polar o-HfO₂ co-doped with cation-site Nb (6.25%) and anion-site N (3.12%), zero stress, single Hf₃₀Nb₂O₆₂N₂ SQS cell, homogeneous polarization switching with polar and spacer layers interchanged
functional: HSE06 on r²SCAN+rVV10 geometries
remark: not checked against measurements; may be too low, as this method's own top may lie elsewhere
polarization switching barrier: 37.2 meV per formula unit

Sc/F co-substituted anatase TiO₂ with 2 Sc on the Ti sublattice and 2 F on the O sublattice per 8 f.u., lowest-energy configuration found, relaxed to zero stress, space group C2/m
functional: r²SCAN+rVV10
remark: not checked against measurements
fractional contribution of oxygen to the valence band edge: 0.96
fraction of Ti character at the bottom of the conduction band: 0.97

bare Ru(0001) versus amorphous HfO2 with 6.7 OH per nm², initial uptake of tricarbonyl(trimethylenemethane)ruthenium after the inhibitor bis(dimethylamino)dimethylsilane (100 Pa; a layer with a one-molecule gap in each cell wherever it stays), precursor at 10 Pa
functional: transition-state theory on rev-vdW-DF2//r²SCAN+rVV10 (no better than guessing on published processes)
remark: this method missed its lab check on sticking probabilities; first steps on ideal surfaces, not a film's selectivity; one patch of a glass that a learned potential made; the limits are for a further step that takes 1 s or no time; this approach missed its lab check on selectivity; uptake on HfO2 is rough; uptake on Ru(0001) may be too high
lower limit of log_10[R_uptake(Ru(0001))/R_uptake(HfO₂)] at 150 °C: 15.7
lower limit of log_10[R_uptake(Ru(0001))/R_uptake(HfO₂)] at 250 °C: 13.7
maximum log10 ratio of uptake rates, Ru(0001) over HfO₂, at 150 °C (upper bound): 17.0
maximum log10 ratio of uptake rates, Ru(0001) over HfO₂, at 250 °C (upper bound): 15.0

Mg-doped monoclinic HfO₂ (P21/c) with Mg on 3.12% of cation sites and charge-compensating vacancies on 1.56% of O sites, epitaxially strained to the (001) plane of the polar phase at +3% biaxial strain, in its own lowest-energy orientation, single Hf₃₁MgO₆₃ SQS
functional: r²SCAN+rVV10
remark: not checked against measurements
mean static dielectric constant at fixed strain: 17.4
out-of-plane static dielectric constant at constant strain, long and twofold axes lying in the film plane: 19.1
one third of the trace of the optical dielectric tensor: 4.49
minimum principal value of the static relative permittivity tensor at fixed strain: 14.9
intermediate principal static dielectric constant at constant strain: 18.2
largest principal static relative permittivity ε^S: 19.2

a-In–Ga–Zn–O with cation ratio In:Ga:Zn = 3:1:1, In atom (bonded to 6 O; to 5 O without the defect; 2.79 Å from the defect) at interstitial H (charge +1; as a hydroxyl; nearest metals In at 2.5 Å, Zn at 2.6 Å, In at 2.8 Å, In at 2.8 Å and Zn at 2.8 Å)
functional: r²SCAN
remark: such values missed their lab check, which had only other elements; a learned potential made the glass; includes a lasting rearrangement of the glass; the sign means little, as η is near 1
nuclear quadrupole interaction constant C_Q(¹¹⁵In): -106 MHz
η (EFG): 0.90

ring opening of adsorbed cyclo[C(C)CHCHC(CC)CHCH] to CHCHC(CC)CHCHCC* on Ru(0001)
functional: harmonic transition-state theory on optB88-vdW//rev-vdW-DF2
remark: the same calculation in rev-vdW-DF2 missed its lab check on barriers
decadic logarithm of the forward rate coefficient in s⁻¹ at 200 °C: 0.8
decadic logarithm of the forward rate coefficient in s⁻¹ at 300 °C: 3.0
decadic logarithm of the forward rate coefficient in s⁻¹ at 400 °C: 4.6
lg(k_rev/s⁻¹) at 300 °C: 7.5

a-In–Ga–Zn–O with cation ratio In:Ga:Zn = 1:1:2, O atom (neighbours Zn at 1.97 Å (which has 4 O), Zn at 2.01 Å (3 O), Zn at 2.03 Å (4 O), In at 2.17 Å (6 O); 3.1 Å from the defect) at an O vacancy (charge 0; the missing O was bonded to 1 Ga and 2 Zn; nearest metals Ga at 1.5 Å, Zn at 1.6 Å, Zn at 2.0 Å, Zn at 3.5 Å and Zn at 3.6 Å)
functional: r²SCAN with a full core hole
remark: such values missed their lab check; a learned potential made the glass
defect-induced shift of the same atom's O K-edge onset: -0.39 eV
O K-edge NEXAFS centroid shift referenced to the same atom without the defect: 0.05 eV

gaseous TaO(OH)3⁺, doublet, cation of: trihydroxooxotantalum
functional: ωB97X-D3(BJ)
energy of zero-point vibrations: 1.107 eV
min. harmonic vib. freq.: 115 cm^-1
maximum harmonic wavenumber ν̃_max: 3916 cm^-1

silicon (Fd-3m, cubic), silicon recoil atom, PKA coordinated by 4 Si, 144-atom supercell, 0 K, recoil direction [-0.17 -0.23 1], 39° from the direction to a bonded neighbor, impact parameter 1.5 Å with the Si atom 1.8 Å ahead, single trajectory, PKA energy 20.6 eV
functional: r²SCAN molecular dynamics
remark: from the last frame, without relaxing
final N_vac(Si): 1
residual misplaced atom count (interstitial, shifted or anti-site): 1
number of same-species replacements: 2
final PKA displacement: 5.2 Å

Ir(CH₂CHCH₂)₃(ads) → Ir(CH₂CHCH₂)₂(CH₂CCH₂)(ads) + H(ads) on the Ir(211) surface
functional: r²SCAN+rVV10//rev-vdW-DF2
remark: the same calculation in rev-vdW-DF2 missed its lab check
forward barrier E_a,fwd, referenced to the adsorbed reactant: 1.19 eV
E_TS relative to the gas-phase reactant: -5.13 eV

PCl₃ on the bare rhodium (111) surface, coverage 1.01 per nm², reacted: split into P (on Rh) and 3 × Cl (on Rh), 3 P-Cl bonds opened
functional: vdW-DF2
remark: the same calculation in r2SCAN+rVV10 missed its lab check; other products may be lower
energy of reactive adsorption from the gas phase, negative for exothermic adsorption: -4.07 eV

a-Ga-Zn-O (Ga:Zn = 5:1) containing an O_i defect, at a site where it rests at charge 0 as a peroxide ion, with O bonded to Ga at 1.89 Å, and O bonded to Ga at 1.93 Å, Ga at 1.96 Å
functional: r²SCAN
remark: a learned potential made the glass; not checked against measurements, and a related check on crystals missed; a single hole may be bound too weakly; one site in one model
transition level ε(-1/0) measured down from the CBM: 0.72 eV
transition level ε(-2/-1) measured down from the CBM: 1.46 eV
transition level ε(-1/0) measured from the VBM: 1.44 eV
transition level ε(-2/-1) measured from the VBM: 0.70 eV